Os16CsSi14Sb2 in P4/mmm, #123 by r2SCAN => shear modulus 78 GPa, Young's modulus 195 GPa
Ti15TeO32 in P1 by r2SCAN => shear modulus 93 GPa, Young's modulus 239 GPa
ReW3C4 in P-6m2, #187 by r2SCAN => shear modulus 309 GPa, Young's modulus 742 GPa
millerite (NiS), ISPIN = 1 by r2SCAN => shear modulus 67.1 GPa, Young's modulus 172 GPa
KAgIn2S4 in I-42m by PBEsol => shear modulus 9 GPa, Young's modulus 24 GPa
BeCo3Ta2 in P6_3/mmc, #194 by r2SCAN => shear modulus 95 GPa, Young's modulus 246 GPa
Al4SnO8 in C2/m by r2SCAN => shear modulus 79 GPa, Young's modulus 204 GPa
PdSbO4 in Cmmm by r2SCAN => shear modulus 65 GPa, Young's modulus 176 GPa
CuMg(OH)3 in P212121 by r²SCAN+U+rVV10 => shear modulus 22 GPa, Young's modulus 57 GPa
In25Se24 in P-31m, #162 by r²SCAN+rVV10 => shear modulus 8 GPa, Young's modulus 21 GPa
AgPt3 in R-3m, #166 by r2SCAN => shear modulus 56 GPa, Young's modulus 154 GPa
Sr4LiB3N6 in Im-3m, #229 by PBEsol => shear modulus 43 GPa, Young's modulus 108 GPa
SnAl3ScMgNa6O12 in C2, #5 by r2SCAN => shear modulus 87 GPa, Young's modulus 214 GPa
wurtzite SiC by r²SCAN+rVV10 => shear modulus 201 GPa, Young's modulus 467 GPa [measured: SiC (phase not stated): shear modulus = 190 GPa (typical value), Young's modulus = 450 GPa (ceramic, 298 K)]
Bi10MnTe7 in P-3m1 by r²SCAN+U+rVV10 => shear modulus 21 GPa, Young's modulus 52 GPa
ZnSe in P-3m1, #164 by r2SCAN => shear modulus 9 GPa, Young's modulus 24 GPa [measured: ZnSe (F-43m): shear modulus = 28.5 GPa (polycrystal); ZnSe (zincblende, F-43m): Young's modulus = 67 GPa]
Ti3SiB4 in P-6m2, #187 by r2SCAN => shear modulus 190 GPa, Young's modulus 439 GPa
Nb3HfGe4Sb3Te in P4mm, #99 by r2SCAN => shear modulus 76 GPa, Young's modulus 188 GPa
Sn16MoGe8Si7 in P-4, #81 by r2SCAN => shear modulus 34 GPa, Young's modulus 86 GPa
Pt11Ge6 in P-4m2, #115 by r2SCAN => shear modulus 46 GPa, Young's modulus 127 GPa
In4Au11AgPd20Ti4 in P2, #3 by r2SCAN => shear modulus 62 GPa, Young's modulus 165 GPa
Cu2AgPSe4 in I-42m, #121 by r2SCAN => shear modulus 20 GPa, Young's modulus 54 GPa
Os2CoRe in Cmcm, #63 by r2SCAN => shear modulus 217 GPa, Young's modulus 549 GPa
ZnCdGe2P4 in I-4, #82 by r2SCAN => shear modulus 46 GPa, Young's modulus 115 GPa
Pt5Ni7 in P2, #3 by r2SCAN => shear modulus 85 GPa, Young's modulus 225 GPa
AgCuPtPdNa2 in P2_1/m, #11 by r2SCAN => shear modulus 34 GPa, Young's modulus 90 GPa
Ga10Zn2Ti3Mg in P4/mmm, #123 by r2SCAN => shear modulus 52 GPa, Young's modulus 132 GPa
SnZn2Rh4Ge in P4/mmm, #123 by r²SCAN+rVV10 => shear modulus 74 GPa, Young's modulus 199 GPa
Pa3Si in Pm-3m, #221 by r2SCAN => shear modulus 62 GPa, Young's modulus 158 GPa
Mo3W4NiS14 in R3, #146 by r²SCAN+rVV10 => shear modulus 49 GPa, Young's modulus 122 GPa
MgLaNaTeO6 in P2_1, #4 by PBEsol => shear modulus 65 GPa, Young's modulus 166 GPa
Ni5HoSi3 in Pnma, #62 by r2SCAN => shear modulus 75 GPa, Young's modulus 197 GPa